crystal & symmetry & theory & calculated Eg^dir [eV] \\
\hline
Ba4Se2BrCl3 & #8 & GW (G0W0 from r²SCAN) & 5.028 \\